gas-phase protolysis Ir(EtCp)(chd) + CH3OH → Ir(CH3O)(chd) + EtCpH, EtCpH: 1-ethylcyclopentadiene, chd: 1,3-cyclohexadiene
functional: ωB97X-D3(BJ)
activation entropy at 298 K and 1 bar (from separated reactants, singlet path): -163.9 J/(mol K)
zero-point contribution to the activation enthalpy (from separated reactants, singlet path): -10.3 kJ/mol

otherwise clean Si(001)-2×1, reaction GeH2* → Ge* + H2(g) (elimination from an adsorbed fragment; the group's H leaves with one of its own H atoms) bridging the two atoms of one dimer (Si and Si), 2.36 nm² cell
functional: HSE06-D3(BJ)//r²SCAN+rVV10
remark: not checked against measurements
reaction energy (to the separated products): 0.98 eV

trisilylamine adsorbed on bare Pt(111), coverage 0.94 per nm², reacted: split into Si3NH3 (on Pt) and 6 × H (on Pt), 6 Si-H bonds opened
functional: vdW-DF2
shortest bond from adsorbate Si to surface Pt: 2.35 Å

polar orthorhombic (Pca2_1) Hf0.5Zr0.5O2, Ge on 3.12% of cation sites, uncompensated O vacancies on 1.56% of O sites, zero pressure, one Zr16Hf15GeO63 SQS
functional: HSE06 on r²SCAN+rVV10 geometries
remark: not checked against measurements
calculated band gap (counting any defect levels): 3.8 eV